First-principles data

formula	space group	case	theory	remark	result
aluminium nitride	P63mc, #186	knocked-on aluminum atom, B4 (wurtzite) structure, knock-on atom with 4 bonds to N, 192-atom box at 0 K, knock-on direction [0.91 -0.22 -0.69 -1], 48° from aiming at a first neighbour, N atom at forward distance 4.3 Å and lateral offset 0.9 Å	r2SCAN molecular dynamics	not checked against measurements	TDE for any surviving defect 41.0 eV; Ed (Frenkel defect, not necessarily of the primary knock-on atom) 41.0 eV
carbon	Fd-3m, #227	knocked-on carbon atom, struck atom bonded to 4 C, 184 atoms per cell, 0 K, momentum transfer along [-1 -0.48 0.9], 16° off the direction to a bonded atom, C lying 1.5 Å downrange at a lateral offset of 0.4 Å	r2SCAN molecular dynamics	not checked against measurements	TDE for any surviving defect 53.8 eV; Ed (Frenkel defect, not necessarily of the primary knock-on atom) 53.8 eV
carborundum	P63mc, #186	knocked-on silicon atom, polytype 4H, site: one of the inequivalent positions, coordination: 4 C, cell: 192 atoms at 0 K, recoil: ≈3° off a bond axis and away from that neighbor, angle to closest bond direction: 69°, angle to c: 69°, impact parameter: 1.6 Å to C lying 3.2 Å ahead	RPBE molecular dynamics	not checked against measurements	TDE for any surviving defect 28.4 eV
MgO	Fm-3m	recoiling Mg atom, bonded to 6 O, 184-atom cell at 0 K, kicked along [-0.1 0.11 -1], 8° from pointing at a bonded neighbour, on a line that passes 0.3 Å from the O atom 2.1 Å ahead	PBEsol molecular dynamics	the same calculation in r2SCAN missed its lab check in oxides	TDE for any surviving defect 77.5 eV